r²SCAN predicts that a near-interface V_O–H defect in the Al2O3/GaN(0001) stack (Ga-face (0001) GaN/a-Al2O3 interface 1, 2.7 Å into the Al2O3) (remark: one site in one model; includes a wider rearrangement of the stack; a lower structure may be missing; the passivant doesn't stay bonded at the defect; its depth differs with its charge; not checked against measurements) has a binding energy (positive if bound) relative to interstitial H 5.1 Å into the amorphous Al2O3 (Fermi level at the VBM of GaN) of -1.54 eV and a binding energy (positive if bound) relative to interstitial H 5.1 Å into the amorphous Al2O3 (Fermi level at mid-gap of GaN) of -1.54 eV.